{"compound": "KNaAs₂Te₄", "space_group": "P1", "method": "GW (G₀W₀@r2SCAN)", "calculated bandgap [eV]": 1.59}